Within BLYP, IrAgTe4 (P2/m) (at 1 GPa) is found to have a lowest optical phonon at the zone centre (negative if imaginary) of 55.24 cm⁻¹.
monoclinic Ag2CdSiSeTe3 (Cm) was studied in HSE06, where its lowest optical phonon at the zone centre (negative if imaginary) equals 32.08 cm⁻¹.